Calculations on the (101) surface of Ba3Ti2O6 in I4/mmm (11.7 Å film) with PBEsol yield a surface formation energy of 0.88 J m-2.

With HSE03+SOC, we obtain for the Co1 Pt1 W2(100) surface in I4/mmm, #139 (film 7.5 angstroms in thickness) (remark: doubtful: it includes the strain energy of another functional's geometry) a surface formation energy of 3.27 J m-2.

With PBEsol, we obtain for the Hf1 N1 Zr2(010) surface in Immm, #71 (film 6.6 angstroms in thickness) a surface formation energy of 1.87 J m-2.

With r2SCAN+SOC, we obtain for the Bi1 Cs2 F6(10-10) surface in P-3m1, #164 (film 11.2 angstroms in thickness) (remark: doubtful: it includes the strain energy of another functional's geometry) a surface formation energy of 0.17 J m-2.